First-principles data

According to ωB97X-D3(BJ), the product complex of the gas-phase ligand exchange VCl4 + Zn(C2H5)2 → V(C2H5)Cl3 + Zn(C2H5)Cl (doublet) has a Cl–Zn Mayer bond order (shorter extra bond linking the reactants) of 0.34, a Cl–Zn bond length for the longer additional bond between the two reactants of 2.52 Å, a Cl-Zn Mayer bond index for the longer of the additional bonds between the reactant fragments of 0.32, a net Hirshfeld charge on the first reactant moiety of -0.34 e and a spin density summed over the first reactant's atoms of 1.15.